Computed values

| Compound | Space group | System | Functional | Remark | γ_surf [J/m^2] |
|---|---|---|---|---|---|
| tetragonal TaMo (100) | P4/nmm, No. 129 | 9.6 Å film | r2SCAN | - | 3.51 |
| rhombohedral RbBrF₂ (112̄0) | R3̄m, No. 166 | 4.6 Å film | HSE06 | - | 0.11 |
| Fe4Rh5Zn | P4/mmm | (110) surface, 8.4 Å film | WC | doubtful: it includes the strain energy of another functional's geometry | 2.30 |
| SrPdP | P-6m2 | (11-20) surface, 6.1 Å film | BLYP | doubtful: it includes the strain energy of another functional's geometry | 0.84 |